{"compound": "PtPdTe₂Se₂(010) slab", "space_group": "Pc, #7", "system": "d_slab = 13.0 Å", "method": "HSE06", "remark": "doubtful", "work function [eV]": 4.51}
{"compound": "AuAg₄Sn(110) slab", "space_group": "Amm2, #38", "system": "d_slab = 7.7 Å", "method": "HSE06", "remark": "doubtful: the cells may differ in a second way, such as a distortion that only some of them made, so their differences needn't come from the stated change", "work function [eV]": 4.50}
{"compound": "ZnInGa", "system": "thin film exposing the (001) face, approximately 12 Å thick, indexed in the ordered unit cell, with Pb on the outermost Ga sites", "method": "HSE03", "work function [eV]": 3.88}
{"compound": "MnFeAs(110) slab", "space_group": "F-43m, #216", "system": "d_slab = 5.7 Å", "method": "r2SCAN", "remark": "doubtful", "work function [eV]": 3.97}
{"compound": "Fe₂CoNi₃(010) slab", "space_group": "Cmmm, #65", "system": "d_slab = 20.9 Å", "method": "WC", "work function [eV]": 4.35}
{"compound": "BaPdIn(10-10) slab", "space_group": "P-62m, #189", "system": "d_slab = 13.4 Å", "method": "PBEsol", "work function [eV]": 2.21}
{"compound": "PuIr₂Si₂(100) slab", "space_group": "P4/nmm, #129", "system": "d_slab = 6.1 Å", "method": "r2SCAN", "remark": "not the ground state", "work function [eV]": 4.05}
{"compound": "Ti₂Co₂Cu(101) slab", "space_group": "P4/mbm, #127", "system": "d_slab = 10.5 Å", "method": "r2SCAN", "work function [eV]": 3.73}
{"compound": "PdAg₄Zn₅(110) slab", "space_group": "P4/mmm, #123", "system": "d_slab = 8.8 Å", "method": "HSE06", "work function [eV]": 4.59}
{"compound": "Rh₂Co", "system": "thin film exposing the (0001) face, thickness ≈ 13 Å, indexed as {111} in the underlying cubic cell", "method": "PBEsol", "work function [eV]": 5.35}
{"compound": "Nb₂MoZn(110) slab", "space_group": "P4/mmm, #123", "system": "d_slab = 9.2 Å", "method": "r2SCAN", "work function [eV]": 4.70}
{"compound": "TiNb₂Ru₃(11-20) slab", "space_group": "P-3m1, #164", "system": "d_slab = 4.4 Å", "method": "r²SCAN+SOC", "work function [eV]": 4.37}
{"compound": "Mo₂VSe₅Te", "space_group": "Cm, #8", "system": "ultrathin sheet, N = 2 layers", "method": "r2SCAN", "remark": "doubtful", "work function [eV]": 5.51}
{"compound": "NiAgCu₄(10-10) slab", "space_group": "P-3m1, #164", "system": "d_slab = 9.0 Å", "method": "HSE06", "remark": "doubtful", "work function [eV]": 4.30}
{"compound": "Ni4Cu5", "space_group": "I4/mmm", "system": "(100) surface, 11.2 Å film", "method": "r2SCAN", "work function [eV]": 4.46}
{"compound": "NbNiGe(100) slab", "space_group": "Pnma, #62", "system": "d_slab = 6.2 Å", "method": "r²SCAN+rVV10", "work function [eV]": 4.83}
{"compound": "Hf₂TiSe₄Te₂", "space_group": "C2/m, #12", "system": "ultrathin sheet, N = 2 layers", "method": "r²SCAN+D3(BJ)", "work function [eV]": 5.16}
{"compound": "GeSeTe", "space_group": "P2₁/m, #11", "system": "ultrathin sheet, N = 2 layers", "method": "optPBE-vdW", "work function [eV]": 4.70}
{"compound": "Cu₂AsSe₂S(010) slab", "space_group": "Cmc2₁, #36", "system": "d_slab = 3.7 Å", "method": "r2SCAN", "work function [eV]": 5.54}
{"compound": "ZrNbAlC", "space_group": "P-3m1", "system": "(10-10) surface, 8.3 Å film", "method": "MVS", "work function [eV]": 3.98}
{"compound": "Fe6PtNi2", "space_group": "C2/m", "system": "(100) surface, 10.5 Å film", "method": "AM05", "work function [eV]": 3.45}
{"compound": "Co", "system": "(0001) film, about 10 Å thick, with Ir for the outermost Co", "method": "PBEsol", "work function [eV]": 5.49}
{"compound": "Ta4CoP", "space_group": "P4/mcc", "system": "(101) surface, 3.8 Å film", "method": "PBEsol", "work function [eV]": 4.16}
{"compound": "Ba₂Ca₂SbBiS(100) slab", "space_group": "I4mm, #107", "system": "d_slab = 13.0 Å", "method": "r2SCAN", "work function [eV]": 2.76}
{"compound": "Ti₃Au₄Al(100) slab", "space_group": "I4/mmm, #139", "system": "d_slab = 6.6 Å", "method": "HISS", "remark": "doubtful", "work function [eV]": 4.26}
{"compound": "Sc₂InS(11-20) slab", "space_group": "R3m, #160", "system": "d_slab = 8.8 Å", "method": "vdW-DF3-opt2", "work function [eV]": 3.34}
{"compound": "La₂AuCu", "system": "thin film exposing the (110) face, approximately 8 Å thick, indexed in the ordered unit cell, with Pt on the outermost Au sites", "method": "r2SCAN", "work function [eV]": 2.91}
{"compound": "CaAg3In", "space_group": "I4mm", "system": "(100) surface, 6.2 Å film", "method": "N12", "work function [eV]": 3.10}
{"compound": "ZrNbO₄(001) slab", "space_group": "C2/m, #12", "system": "d_slab = 6.4 Å", "method": "r²SCAN-L", "remark": "doubtful: a missing or small moment may come from starting with too little spin, or none", "work function [eV]": 2.11}
{"compound": "MgCo₃Al₂", "system": "thin film exposing the (110) face, ≈8 Å thick, Al → In substitution at the outermost Al sites", "method": "HSE06", "remark": "doubtful", "work function [eV]": 3.88}
{"compound": "CoNi₂", "system": "thin film exposing the (0001) face, thickness ≈ 12 Å, indexed as {111} in the underlying cubic cell", "method": "LDA", "work function [eV]": 5.29}
{"compound": "Sr₂RhGa₆(10-10) slab", "space_group": "P-3m1, #164", "system": "d_slab = 20.8 Å", "method": "WC", "work function [eV]": 2.22}